When the reaction Sb(CH3)3(g) → Sb(CH3)2* + CH3* (dissociative adsorption) at two neighbouring rebonded atoms at a step's foot (bare Si and bare Si) on otherwise H-terminated Si(001)-(2×1) with rebonded SB steps (in-plane supercell area 4.73 nm²) is calculated with rev-vdW-DF2//r²SCAN+rVV10 (remark: not checked against measurements), the reactant adsorption energy (negative if bound) is -1.50 eV and the reaction energy relative to the separated reactants is -3.05 eV.